Simulation summary

AlB$_3$N$_2$P$_2$, two-dimensional structure by PET-OMat-S (machine-learned potential) → average in-plane Young's modulus of the sheet 169.1 N/m
NiAuSn$_8$ (C222), -3% isotropic strain within the (001) plane by PBEsol → density of states N(E) averaged over approximately E$_F$ ± 0.2 eV 0.385 states/eV per atom, mean biaxial stress (tension positive) -4.988 GPa
InTlF$_6$ (P$\bar{3}$) by PBEsol → electron band mass 0.63 m_0
2H-SiC (P63mc), started as wurtzite by HSE06 → calculated band gap E$_g$ 3.16 eV [experiment: band gap = 3.2 eV (2H)]
PtPdAuGa (P4mm) by PET-OMAD-S (machine-learned potential) → lowest zone-center optical phonon frequency (negative if imaginary) 73.07 cm⁻¹
Cs$_2$HfO$_3$ (Cmce) by HSE06 → calculated band gap E$_g$ 4.91 eV
Pt$_4$Ni$_3$ (R3), FM ordering by r2SCAN → net magnetic moment μ 0.59 μB per atom
MgSc$_3$S (Cmmm) by r2SCAN → average volume per atom 23.0 A^3/atom